Computed values

| Formula | System | Theory | Remark | Result |
|---|---|---|---|---|
| methylated amorphous SiO2 (a model of SiOCH), with 2.8 Si-CH3 and 1.4 OH per nm² | reaction C3H9Si* + HNMe2 → C5H15NSi + H* (HNMe2 = dimethylamine) at a full inhibitor layer of (dimethylamino)trimethylsilane (bound by SiMe3(NMe2) + H* → SiC3H9* + C2H7N; 0.7 per nm²), 1.45 nm² cell | rev-vdW-DF2//r2SCAN+rVV10 | r2SCAN+rVV10 missed its lab check on layers' densities and losses; one patch of a glass that a learned potential made; the slab may have a lower form | ΔE$_{rxn}$ (separated reactants → adsorbed products) 0.22 eV; reaction energy including product desorption, relative to the separated reactants 0.94 eV; reaction energy for desorption of the gaseous product 0.73 eV |
| amorphous HfO$_2$ with 6.7 OH/nm² | reaction [C6H6N]* + GaCl3 → Cl* + [C6H6N]GaCl2 at a full inhibitor layer of aniline (bound by aniline + OH* → C6H6N* + H2O; 4.2 per nm²), less one molecule per cell,, 1.19 nm² cell | HSE06-D3(BJ)//r2SCAN+rVV10 | not checked against measurements; one patch of a glass that a learned potential made | reaction energy including product desorption, relative to the separated reactants 0.06 eV |
| bare W(110) slab | reaction MoO2Br2 → MoO2Br* + Br*, 1.13 nm² cell | r2SCAN+rVV10 | not checked against measurements | ΔE$_{rxn}$ (separated reactants → adsorbed products) -5.73 eV |
| amorphous Al2O3 with 7.2 F per nm² | reaction F* + HfCl4 → Cl* + HfFCl3 at a full inhibitor layer of (dimethylamino)trimethylsilane (bound by SiMe3(NMe2) → SiMe3(NMe2)*; 0.9 per nm²), 1.11 nm² cell | optB88-vdW//r2SCAN+rVV10 | not checked against measurements; one patch of a glass that a learned potential made; the slab has a lower form | ΔE$_{rxn}$ (separated reactants → adsorbed products) -1.37 eV; reaction energy including product desorption, relative to the separated reactants 0.01 eV |
| bare TiN(100) slab | reaction MoCl5 → MoCl5* (between the inhibitors) at a full inhibitor layer of 1,2-ethanedithiol (bound by ethanedithiol → C2H5S2* + ½ H2; 3.4 per nm²), 1.78 nm² cell | r2SCAN+rVV10 | not checked against measurements; other bonds change too; the inhibitors move aside, over an unknown barrier; the reference layer relaxed to a lower form | ΔE$_{rxn}$ (separated reactants → adsorbed products) -3.02 eV |
| Si(100)-(2×1), with one H on each dimer atom, carrying the product of Si-H* + Ru(cymene)(chd) → Si-Ru(cymene)(chd·H)* | reaction Ru(cymene)(chd·H)* + H2 → Ru(chd·H)(H2)* + cymene (with further changes of bonds), 1.18 nm² cell | ωB97M-V//r2SCAN+rVV10 | not checked against measurements; other bonds change too; the gaseous product is hardly bound there; the precursor's own reaction is doubtful | ΔE$_{rxn}$ (separated reactants → adsorbed products) 0.36 eV |
| amorphous TiO$_2$ surface with 4.1 OH per nm², after Ru(cymene)(chd) adsorption via H transfer from O-H* to chd, giving O-Ru(cymene)(chd·H)* | reaction Ru(cymene)(chd·H)* + H2 → RuH(cymene)(chd·H)* + H* (with that H on an atom that held the fragment, and then RuC16H24 leaves to the gas), 1.46 nm² cell | rev-vdW-DF2//r2SCAN+rVV10 | not checked against measurements; one patch of a glass that a learned potential made | ΔE$_{rxn}$ (separated reactants → adsorbed products) 0.08 eV; reaction energy including product desorption, relative to the separated reactants 1.39 eV; reaction energy for desorption of the gaseous product 1.30 eV |
| amorphous MoO3 with 4.1 OH per nm² (a model of molybdenum's native oxide) | reaction O-H* + MoO2Cl2 → O-MoO2Cl* + HCl at a full inhibitor layer of ethanol (bound by EtOH + OH* → C2H5O* + H2O; 3.4 per nm²), less one molecule per cell,, 1.46 nm² cell | r2SCAN+rVV10 | not checked against measurements; one patch of a glass that a learned potential made | ΔE$_{rxn}$ (separated reactants → adsorbed products) -0.34 eV |
| amorphous RuO$_2$ film on Ru(0001) bearing 3.8 OH/nm² (model of the native oxide on Ru) | reaction O-H* + Ru(EtCp)2 → O-Ru(EtCp)* + EtCpH (Ru(EtCp)2 = bis(ethylcyclopentadienyl)ruthenium) at a full inhibitor layer of bis(dimethylamino)dimethylsilane (bound by SiMe2(NMe2)2 + H* → SiC4H12N* + C2H7N; 1.9 per nm²), 1.57 nm² cell | r2SCAN+rVV10 | not checked against measurements; one patch of a glass that a learned potential made | reaction energy including product desorption, relative to the separated reactants 1.15 eV |
| bare Ru(10$\bar{1}$0) slab | reaction [C6H5N]H* + MoO2Cl2 → [C6H5N]MoOCl2(OH)* at a full inhibitor layer of aniline (bound by aniline → C6H6N* + ½ H2; 3.3 per nm²), 0.92 nm² cell | rev-vdW-DF2//r2SCAN+rVV10 | not checked against measurements; its electronic state is in doubt; r2SCAN+rVV10's magnetism here may be an artefact | ΔE$_{rxn}$ (separated reactants → adsorbed products) -0.76 eV |
| bare Cu(100) slab | reaction HfCp(NMe2)3 → C11H22HfN3* + H* (by C-H scission; HfCp(NMe2)3 = (cyclopentadienyl)tris(dimethylamido)hafnium), 1.01 nm² cell | RPBE//r2SCAN+rVV10 | not checked against measurements | ΔE$_{rxn}$ (separated reactants → adsorbed products) 2.55 eV |
| Si$_{0.5}$Ge$_{0.5}$(100)-(2×1) with the dangling bond of each dimer atom saturated by one Cl | reaction GeCl4 → GeCl3* + Cl* (opening one of the surface's Si-Ge bonds), 1.22 nm² cell | r2SCAN+rVV10 | not checked against measurements; one random arrangement of the alloy | ΔE$_{rxn}$ (separated reactants → adsorbed products) 0.75 eV |
| bare Pt(111) slab | reaction C4H9S* + H2 → BuSH + H* at a full inhibitor layer of butanethiol (bound by BuSH → C4H9S* + ½ H2; 5.4 per nm²), 1.67 nm² cell | optB88-vdW//r2SCAN+rVV10 | r2SCAN+rVV10 missed its lab check on layers' densities and losses; the reference surface relaxed to a lower form | ΔE$_{rxn}$ (separated reactants → adsorbed products) 0.57 eV; reaction energy including product desorption, relative to the separated reactants 1.22 eV; reaction energy for desorption of the gaseous product 0.64 eV |
| amorphous Si3N4 with 4.3 NH2 and 4.3 NH per nm² | reaction NH2* + HexSH → C6H13S* + NH3 (HexSH = hexanethiol), 1.16 nm² cell | ωB97M-V//r2SCAN+rVV10 | not checked against measurements; its edge-sharing tetrahedra may be unusually reactive; one patch of a glass that a learned potential made; the slab has a lower form | ΔE$_{rxn}$ (separated reactants → adsorbed products) -0.97 eV; reaction energy for desorption of the gaseous product 0.54 eV |